DFT results

hybrid DFT (HSE06) run on W3MoS3Se5 (Pm), Fe substituting for Mo, 1 in 4 (remark: doubtful: it includes the strain energy of another functional's geometry) finished: ΔE_sub = 3.78 eV